Relaxed structures from a DFT study of Ni on Ga's site at the P core of the Lomer edge dislocation in GaP (F-43m)

They can include metastable forms and reference structures, such as a clean host or a free molecule. Learned potentials proposed many of the starting structures, and made any amorphous part.

The defect in the dipole's cell (Ga279NiP280, net moment 1 μB), relaxed in r2SCAN:
560
Lattice="19.1433 -19.3605 -1.9294 19.1434 19.3605 1.9258 0 0 15.4207" pbc="T T T"
Ga 19.135 -17.298 -0.002
P 17.317 -15.87 -0.002
P 21.161 -15.921 -0.002
Ga 19.647 -11.775 -0.002
Ga 23.488 -11.809 -0.003
Ga 15.897 -11.674 -0.002
Ga 12.127 -11.517 -0.002
P 25.489 -10.463 -0.002
P 21.586 -10.393 -0.003
P 14.06 -10.271 -0.002
P 17.81 -10.34 -0.002
P 10.203 -10.242 -0.001
Ga 8.293 -6.406 -0.001
Ga 12.122 -6.407 -0.002
Ga 15.871 -6.311 -0.002
Ga 19.596 -6.223 -0.002
Ga 23.455 -6.211 -0.002
Ga 27.383 -6.132 -0.003
Ga 31.323 -6.132 -0.003
P 10.208 -5.155 -0.001
P 6.459 -5.015 0
P 13.958 -5.019 -0.001
P 17.659 -4.843 -0.002
P 21.474 -4.829 -0.002
P 25.361 -4.775 -0.002
P 33.347 -4.777 -0.003
P 29.354 -4.664 -0.003
Ga 8.998 -1.185 -0.001
Ga 11.423 -1.187 0
Ga 5.32 -0.786 0
Ga 15.104 -0.787 0
Ga 1.462 -0.71 0.001
Ga 18.966 -0.71 0.002
Ga 22.86 -0.662 0.004
Ga 35.864 -0.668 -0.001
Ga 26.839 -0.557 -0.005
Ga 31.917 -0.582 -0.002
P 18.779 -18.646 1.926
Ga 21.384 -14.554 1.924
Ga 17.562 -14.511 1.924
P 23.398 -13.206 1.924
P 19.527 -13.144 1.924
P 15.812 -13 1.924
Ga 10.205 -8.954 1.927
Ga 14.059 -8.974 1.925
Ga 17.82 -8.999 1.925
Ga 21.597 -9.002 1.925
Ga 25.485 -9.03 1.925
P 8.272 -7.694 1.928
P 12.141 -7.697 1.926
P 15.94 -7.63 1.925
P 19.688 -7.594 1.925
P 23.531 -7.617 1.925
P 27.419 -7.57 1.925
Ga 10.209 -3.877 1.927
Ga 6.576 -3.707 1.928
Ga 13.844 -3.71 1.926
Ga 17.474 -3.483 1.926
Ga 21.299 -3.452 1.925
Ga 25.242 -3.372 1.925
Ga 33.475 -3.378 1.925
Ga 29.346 -3.227 1.925
P 8.454 -2.423 1.928
P 11.966 -2.426 1.928
P 4.915 -2.123 1.928
P 15.506 -2.126 1.926
P 19.296 -2.067 1.926
P 23.16 -2.035 1.925
P 35.554 -2.035 1.924
P 27.166 -1.931 1.925
P 31.55 -1.938 1.925
Ga 7.856 1.834 1.927
Ga 12.575 1.831 1.927
Ga 3.87 2.016 1.927
Ga 16.575 2.014 1.926
Ga 20.486 2.063 1.926
Ga 24.375 2.133 1.925
Ga 34.46 2.123 1.924
Ni 27.568 2.453 1.928
Ga 30.888 2.554 1.926
P 10.213 2.982 1.927
P 5.981 3.329 1.927
P 14.453 3.326 1.927
P 18.436 3.437 1.926
P 22.321 3.501 1.926
P 32.849 3.768 1.924
P 25.956 3.875 1.92
P 29.076 3.978 1.926
Ga 8.268 7.411 1.927
Ga 12.15 7.41 1.927
Ga 16.071 7.551 1.926
Ga 19.908 7.589 1.926
Ga 23.645 7.708 1.925
Ga 27.406 7.871 1.925
P 10.209 8.875 1.927
P 14.07 8.897 1.927
P 17.969 8.97 1.927
P 21.734 9.037 1.925
P 25.476 9.117 1.925
Ga 16.108 13.149 1.926
Ga 19.963 13.143 1.926
Ga 23.684 13.06 1.926
P 18.086 14.535 1.926
P 21.897 14.526 1.926
Ga 12.114 -11.539 3.834
P 14.05 -10.283 3.841
Ga 18.966 -0.71 3.85
Ga 22.861 -0.662 3.846
Ga 35.865 -0.668 3.849
P 28.236 1.33 3.755
Ga 33.017 5.083 3.846
Ga 29.278 5.312 3.812
P 31.227 6.526 3.824
Ga 19.161 -17.3 3.853
P 17.355 -15.869 3.853
P 21.177 -15.92 3.853
Ga 19.647 -11.775 3.852
Ga 23.488 -11.809 3.852
Ga 15.896 -11.676 3.851
P 25.49 -10.463 3.852
P 21.587 -10.393 3.852
P 17.809 -10.341 3.852
P 10.207 -10.241 3.856
Ga 8.294 -6.406 3.855
Ga 12.122 -6.408 3.853
Ga 15.871 -6.312 3.853
Ga 19.596 -6.223 3.853
Ga 23.455 -6.211 3.852
Ga 27.383 -6.132 3.853
Ga 31.323 -6.132 3.853
P 10.209 -5.155 3.855
P 6.459 -5.016 3.855
P 13.958 -5.02 3.854
P 17.66 -4.844 3.853
P 21.474 -4.83 3.852
P 25.361 -4.776 3.852
P 33.347 -4.777 3.853
P 29.354 -4.664 3.853
Ga 8.999 -1.184 3.855
Ga 11.423 -1.185 3.855
Ga 5.321 -0.785 3.855
Ga 15.103 -0.787 3.852
Ga 1.463 -0.71 3.854
Ga 26.84 -0.559 3.857
Ga 31.919 -0.583 3.852
P 7.424 0.517 3.855
P 12.999 0.514 3.855
P 3.514 0.669 3.855
P 16.913 0.666 3.855
P 20.798 0.712 3.855
P 24.696 0.779 3.858
P 34.037 0.779 3.853
P 30.456 1.261 3.86
Ga 10.21 4.448 3.853
Ga 6.147 4.713 3.854
Ga 14.274 4.71 3.853
Ga 18.18 4.804 3.851
Ga 22 4.853 3.852
Ga 25.651 5.133 3.857
P 8.246 5.965 3.854
P 12.174 5.963 3.853
P 16.165 6.152 3.853
P 20.032 6.218 3.851
P 23.715 6.395 3.859
P 27.409 6.609 3.866
Ga 10.209 10.321 3.854
Ga 14.076 10.33 3.854
Ga 17.961 10.36 3.854
Ga 21.732 10.373 3.855
Ga 25.487 10.405 3.855
P 16.029 11.744 3.854
P 23.608 11.746 3.854
P 12.143 11.79 3.854
P 19.865 11.775 3.854
Ga 18.269 15.909 3.854
Ga 22.089 15.883 3.854
P 20.269 17.299 3.853
Ga 27.705 2.543 5.722
P 18.781 -18.646 5.781
Ga 21.391 -14.553 5.78
Ga 17.576 -14.509 5.78
P 23.402 -13.204 5.78
P 19.536 -13.141 5.781
P 15.827 -12.998 5.78
Ga 10.209 -8.955 5.786
Ga 14.056 -8.983 5.773
Ga 17.82 -9 5.78
Ga 21.596 -9.002 5.78
Ga 25.484 -9.031 5.78
P 8.274 -7.696 5.783
P 12.143 -7.698 5.781
P 15.937 -7.636 5.776
P 19.687 -7.594 5.78
P 23.53 -7.618 5.78
P 27.419 -7.571 5.78
Ga 10.209 -3.875 5.781
Ga 6.576 -3.707 5.782
Ga 13.843 -3.71 5.78
Ga 17.472 -3.484 5.78
Ga 21.298 -3.45 5.778
Ga 25.236 -3.374 5.778
Ga 33.477 -3.378 5.781
Ga 29.354 -3.232 5.782
P 8.454 -2.423 5.782
P 11.967 -2.425 5.782
P 4.915 -2.122 5.782
P 15.505 -2.126 5.78
P 19.294 -2.065 5.779
P 23.159 -2.031 5.776
P 35.552 -2.032 5.778
P 27.168 -1.934 5.782
P 31.55 -1.936 5.781
Ga 7.859 1.834 5.782
Ga 12.562 1.832 5.782
Ga 3.88 2.015 5.783
Ga 16.54 2.013 5.782
Ga 20.404 2.06 5.781
Ga 24.194 2.122 5.776
Ga 34.517 2.116 5.778
Ga 30.988 2.567 5.765
P 10.21 2.982 5.781
P 5.986 3.33 5.782
P 14.433 3.328 5.781
P 18.386 3.439 5.781
P 22.206 3.493 5.78
P 25.774 3.775 5.763
P 32.932 3.766 5.777
P 29.336 4.114 5.771
Ga 8.268 7.411 5.781
Ga 12.15 7.41 5.781
Ga 16.072 7.55 5.78
Ga 19.91 7.587 5.78
Ga 23.648 7.707 5.79
Ga 27.412 7.877 5.796
P 10.209 8.875 5.781
P 14.071 8.897 5.781
P 17.97 8.968 5.78
P 21.736 9.035 5.784
P 25.478 9.116 5.786
Ga 16.108 13.148 5.782
Ga 19.963 13.143 5.782
Ga 23.684 13.06 5.782
P 18.086 14.535 5.782
P 21.897 14.526 5.782
Ga 19.163 -17.301 7.709
P 17.358 -15.868 7.708
P 21.178 -15.92 7.708
Ga 19.651 -11.773 7.708
Ga 23.49 -11.808 7.708
Ga 15.902 -11.674 7.709
Ga 12.138 -11.513 7.709
P 25.491 -10.462 7.708
P 21.59 -10.391 7.708
P 10.206 -10.251 7.709
P 14.069 -10.266 7.709
P 17.814 -10.339 7.709
Ga 8.295 -6.404 7.709
Ga 12.124 -6.408 7.708
Ga 15.867 -6.32 7.708
Ga 19.596 -6.223 7.707
Ga 23.453 -6.212 7.707
Ga 27.382 -6.134 7.708
Ga 31.324 -6.135 7.708
P 10.211 -5.155 7.709
P 6.459 -5.015 7.709
P 13.96 -5.019 7.708
P 17.656 -4.848 7.707
P 21.473 -4.828 7.707
P 25.36 -4.775 7.707
P 33.346 -4.777 7.709
P 29.354 -4.666 7.709
Ga 8.999 -1.183 7.709
Ga 11.421 -1.185 7.709
Ga 5.322 -0.785 7.71
Ga 15.097 -0.788 7.708
Ga 1.464 -0.71 7.71
Ga 18.955 -0.715 7.708
Ga 22.844 -0.67 7.706
Ga 35.864 -0.67 7.706
Ga 26.796 -0.58 7.707
Ga 31.911 -0.578 7.706
P 7.425 0.517 7.709
P 12.995 0.515 7.709
P 3.515 0.669 7.71
P 16.904 0.666 7.709
P 20.78 0.712 7.708
P 24.668 0.786 7.706
P 34.038 0.784 7.707
P 28.225 1.297 7.695
P 30.463 1.293 7.703
Ga 10.209 4.449 7.709
Ga 6.149 4.713 7.71
Ga 14.268 4.711 7.709
Ga 18.169 4.806 7.708
Ga 21.982 4.853 7.708
Ga 25.664 5.088 7.698
Ga 33.033 5.087 7.704
Ga 29.342 5.355 7.701
P 8.247 5.965 7.709
P 12.171 5.965 7.709
P 16.158 6.155 7.709
P 20.022 6.221 7.709
P 23.728 6.368 7.707
P 27.418 6.575 7.708
P 31.272 6.565 7.704
Ga 10.209 10.32 7.709
Ga 14.076 10.329 7.709
Ga 17.962 10.359 7.709
Ga 21.733 10.372 7.712
Ga 25.488 10.406 7.713
P 16.029 11.743 7.709
P 23.609 11.746 7.71
P 12.143 11.789 7.709
P 19.866 11.774 7.71
Ga 18.268 15.911 7.708
Ga 22.089 15.885 7.708
P 20.268 17.301 7.708
P 18.781 -18.646 9.636
Ga 21.391 -14.553 9.636
Ga 17.575 -14.509 9.637
P 23.402 -13.205 9.636
P 19.536 -13.141 9.636
P 15.827 -12.998 9.637
Ga 10.209 -8.955 9.632
Ga 14.056 -8.982 9.645
Ga 17.82 -8.999 9.637
Ga 21.596 -9.001 9.636
Ga 25.484 -9.03 9.636
P 8.274 -7.695 9.636
P 12.143 -7.698 9.636
P 15.937 -7.635 9.641
P 19.688 -7.592 9.636
P 23.53 -7.616 9.636
P 27.418 -7.572 9.636
Ga 10.208 -3.876 9.637
Ga 6.575 -3.707 9.637
Ga 13.842 -3.711 9.637
Ga 17.469 -3.487 9.635
Ga 21.293 -3.453 9.635
Ga 25.23 -3.377 9.635
Ga 33.475 -3.376 9.635
Ga 29.352 -3.232 9.635
P 8.453 -2.423 9.635
P 11.966 -2.425 9.636
P 4.915 -2.123 9.637
P 15.503 -2.127 9.636
P 19.289 -2.068 9.635
P 23.152 -2.033 9.636
P 35.552 -2.032 9.635
P 27.158 -1.933 9.636
P 31.547 -1.931 9.635
Ga 7.859 1.834 9.637
Ga 12.559 1.832 9.637
Ga 3.881 2.015 9.638
Ga 16.536 2.013 9.636
Ga 20.397 2.058 9.636
Ga 24.183 2.117 9.636
Ga 34.519 2.117 9.635
Ga 27.697 2.568 9.635
Ga 30.992 2.569 9.635
P 10.209 2.982 9.637
P 5.987 3.33 9.637
P 14.43 3.328 9.637
P 18.381 3.44 9.637
P 22.2 3.493 9.636
P 25.76 3.775 9.634
P 32.935 3.768 9.635
P 29.343 4.117 9.636
Ga 8.268 7.411 9.637
Ga 12.149 7.41 9.637
Ga 16.069 7.551 9.637
Ga 19.907 7.589 9.636
Ga 23.654 7.691 9.635
Ga 27.411 7.855 9.635
P 10.209 8.875 9.637
P 14.069 8.897 9.637
P 17.969 8.969 9.637
P 21.741 9.027 9.636
P 25.482 9.106 9.636
Ga 16.108 13.148 9.637
Ga 19.961 13.145 9.636
Ga 23.683 13.063 9.635
P 18.085 14.536 9.636
P 21.896 14.528 9.636
Ga 19.161 -17.3 11.564
P 17.355 -15.87 11.564
P 21.177 -15.92 11.563
Ga 19.646 -11.775 11.565
Ga 23.488 -11.809 11.564
Ga 15.895 -11.676 11.566
Ga 12.113 -11.538 11.584
P 25.489 -10.463 11.564
P 21.586 -10.393 11.564
P 14.05 -10.283 11.576
P 17.809 -10.34 11.565
P 10.207 -10.241 11.562
Ga 8.294 -6.405 11.564
Ga 12.121 -6.408 11.565
Ga 15.871 -6.311 11.565
Ga 19.596 -6.222 11.564
Ga 23.454 -6.211 11.564
Ga 27.382 -6.133 11.563
Ga 31.324 -6.134 11.562
P 10.209 -5.155 11.564
P 6.459 -5.015 11.564
P 13.958 -5.019 11.565
P 17.659 -4.842 11.565
P 21.473 -4.827 11.565
P 25.36 -4.774 11.565
P 33.346 -4.776 11.562
P 29.354 -4.666 11.563
Ga 8.998 -1.185 11.563
Ga 11.421 -1.186 11.564
Ga 5.321 -0.786 11.565
Ga 15.098 -0.789 11.564
Ga 1.463 -0.711 11.566
Ga 18.955 -0.716 11.564
Ga 22.844 -0.67 11.565
Ga 35.864 -0.67 11.563
Ga 26.796 -0.58 11.564
Ga 31.911 -0.578 11.565
P 7.425 0.517 11.565
P 12.995 0.514 11.564
P 3.515 0.669 11.566
P 16.904 0.666 11.563
P 20.78 0.711 11.563
P 24.668 0.786 11.565
P 34.038 0.784 11.562
P 28.225 1.297 11.575
P 30.464 1.293 11.568
Ga 10.209 4.448 11.565
Ga 6.149 4.713 11.565
Ga 14.268 4.711 11.565
Ga 18.169 4.806 11.565
Ga 21.982 4.853 11.565
Ga 25.664 5.088 11.57
Ga 33.033 5.087 11.565
Ga 29.342 5.356 11.57
P 8.247 5.965 11.565
P 12.171 5.964 11.565
P 16.158 6.155 11.565
P 20.022 6.221 11.564
P 23.728 6.368 11.563
P 27.417 6.575 11.563
P 31.272 6.565 11.565
Ga 10.209 10.32 11.565
Ga 14.076 10.329 11.565
Ga 17.962 10.359 11.565
Ga 21.732 10.372 11.559
Ga 25.488 10.406 11.558
P 16.029 11.743 11.565
P 23.608 11.746 11.561
P 12.143 11.788 11.565
P 19.865 11.775 11.562
Ga 18.268 15.911 11.564
Ga 22.089 15.884 11.564
P 20.269 17.3 11.564
P 18.779 -18.647 13.491
Ga 21.383 -14.554 13.492
Ga 17.561 -14.511 13.493
P 23.397 -13.206 13.491
P 19.526 -13.144 13.492
P 15.811 -13 13.494
Ga 10.205 -8.954 13.492
Ga 14.059 -8.974 13.493
Ga 17.819 -8.999 13.492
Ga 21.596 -9.002 13.491
Ga 25.484 -9.03 13.491
P 8.271 -7.694 13.492
P 12.141 -7.697 13.492
P 15.94 -7.63 13.492
P 19.687 -7.593 13.491
P 23.53 -7.617 13.491
P 27.418 -7.571 13.491
Ga 10.208 -3.877 13.492
Ga 6.575 -3.707 13.493
Ga 13.844 -3.709 13.492
Ga 17.474 -3.482 13.493
Ga 21.298 -3.45 13.493
Ga 25.237 -3.373 13.494
Ga 33.476 -3.377 13.489
Ga 29.354 -3.231 13.489
P 8.454 -2.423 13.491
P 11.965 -2.425 13.492
P 4.915 -2.123 13.493
P 15.505 -2.125 13.492
P 19.295 -2.064 13.494
P 23.159 -2.03 13.495
P 35.553 -2.032 13.491
P 27.168 -1.932 13.49
P 31.55 -1.936 13.49
Ga 7.859 1.833 13.492
Ga 12.562 1.831 13.492
Ga 3.88 2.015 13.493
Ga 16.54 2.013 13.491
Ga 20.404 2.059 13.491
Ga 24.194 2.123 13.495
Ga 34.516 2.116 13.491
Ga 27.704 2.544 13.547
Ga 30.987 2.567 13.507
P 10.21 2.982 13.493
P 5.987 3.329 13.493
P 14.433 3.327 13.493
P 18.386 3.439 13.492
P 22.206 3.493 13.493
P 25.773 3.776 13.505
P 32.931 3.765 13.493
P 29.336 4.114 13.5
Ga 8.268 7.411 13.493
Ga 12.15 7.41 13.493
Ga 16.072 7.55 13.493
Ga 19.91 7.587 13.493
Ga 23.647 7.708 13.479
Ga 27.411 7.877 13.475
P 10.209 8.874 13.493
P 14.071 8.896 13.493
P 17.97 8.968 13.493
P 21.735 9.036 13.487
P 25.478 9.117 13.485
Ga 16.108 13.149 13.492
Ga 19.963 13.143 13.491
Ga 23.684 13.06 13.49
P 18.086 14.535 13.491
P 21.897 14.527 13.491
P 7.425 0.516 15.42
P 12.999 0.513 15.419
P 3.514 0.669 15.421
P 16.913 0.666 15.418
P 20.798 0.712 15.417
P 24.695 0.779 15.413
P 34.036 0.779 15.416
P 30.453 1.262 15.413
Ga 10.21 4.448 15.421
Ga 6.147 4.713 15.421
Ga 14.274 4.71 15.421
Ga 18.179 4.804 15.422
Ga 21.998 4.854 15.421
Ga 25.647 5.135 15.409
Ga 33.017 5.083 15.422
P 8.246 5.965 15.42
P 12.174 5.963 15.421
P 16.164 6.152 15.421
P 20.03 6.218 15.422
P 23.713 6.397 15.41
P 31.226 6.526 15.445
P 27.409 6.609 15.404
Ga 10.209 10.32 15.42
Ga 14.076 10.33 15.42
Ga 17.961 10.36 15.419
Ga 21.732 10.373 15.417
Ga 25.487 10.405 15.416
P 16.029 11.744 15.419
P 23.608 11.746 15.417
P 12.143 11.789 15.42
P 19.865 11.775 15.418
Ga 18.268 15.911 15.42
Ga 22.089 15.883 15.419
P 20.269 17.3 15.42
P 28.231 1.335 15.515
Ga 29.277 5.311 15.46
